First-principles data

a-HfO₂ with a surface OH coverage of 6.7 per nm², reaction [C4H9S]* + Y(MeCp)3 → MeCp* + [C4H9S]Y(MeCp)2 (Y(MeCp)3 = tris(methylcyclopentadienyl)yttrium) at a full inhibitor layer of butanethiol (bound by BuSH + OH* → C4H9S* + H2O; 3.3 per nm²), less one molecule per cell,, in-plane cell area 1.19 nm², pressure of the gas 10 Pa by transition-state theory on rev-vdW-DF2//r2SCAN+rVV10 (remark: not checked against measurements; from a constrained structure, not a true saddle; one patch of a glass that a learned potential made; the constraint may raise the top; the products lie above the transition state; the separated products may be too high; with estimated vibrations) → log10 of the site-normalized net reaction rate in s⁻¹ at 150 °C, with competing channels neglected -16.5, log10 of the site-normalized net reaction rate in s⁻¹ at 250 °C, with competing channels neglected -13.8, log10 of the site-normalized net reaction rate in s⁻¹ at 350 °C, with competing channels neglected -12.0